Task: estimate the r²SCAN+rVV10 result for a free-standing (-101) slab of monoclinic (P21/c) ZrO2 with 16 cation layers (bare surfaces) (remark: not checked against measurements).
Answer: ECN of cation layer 7 from each surface, averaged over the two sides 6.7 and ECN of cation layer 8 from each surface, averaged over the two sides 6.7

Task: estimate the r²SCAN+rVV10 result for a t-HfO2 (100) slab in vacuum (P42/nmc, 8 cation layers) (Miller indices refer to a 3.6 × 3.6 × 5.2 Å cell, 1 O per 37 Å² cell on each surface replaced by 2 F each) (remark: not checked against measurements; it may have no barrier to the lower form; only metastable).
Answer: ECN of cation layer 7 from the higher-vacuum-level face 7.0 and ECN of cation layer 8 from the higher-vacuum-level face 5.8

Q: What does r²SCAN+rVV10 give for a slab model of the orthorhombic Pca21 Hf0.5Zr0.5O2 (110) surface (free-standing, 16 cation layers) (polar axis along c, alternating Hf and Zr planes, clean surfaces) (remark: not checked against measurements)?
A: The ECN of cation layer 7 from each surface, averaged over the two sides is 6.8 and the ECN of cation layer 8 from each surface, averaged over the two sides is 6.8.

Task: estimate the r²SCAN+rVV10 result for a free-standing (0001) film of 10 cation layers cut from wurtzite (P63mc) AlN (bare) (remark: not checked against measurements).
Answer: effective coordination number (ECN) in cation layer 7, counting from the positively polarised face 4.0, effective coordination number (ECN) in cation layer 8, counting from the positively polarised face 4.0, effective coordination number (ECN) in cation layer 9, counting from the positively polarised face 4.0 and effective coordination number (ECN) in cation layer 10, counting from the positively polarised face 3.8